First-principles data

polar Pca2₁ phase of ZrO2 with 12.5 cat.% Sc and 6.25 cat.% Mo, stress-free, Zr26Sc4Mo2O64 SQS supercell, one configuration | r2SCAN+rVV10 | mean Born effective charge of Sc 4.10 e | mean Born effective charge of Zr 5.40 e | mean Born effective charge of Mo 6.29 e | mean Born effective charge of O -2.65 e
(Sc, V) co-doped monoclinic HfO2 (P21/c) with 3.12% Sc and 3.12% V on the cation sites, stress-free, Hf30ScVO64 SQS supercell, one configuration | r2SCAN+rVV10 | mean Born effective charge of Sc 3.99 e | mean Born effective charge of Hf 5.17 e | mean Born effective charge of V 5.37 e | mean Born effective charge of O -2.57 e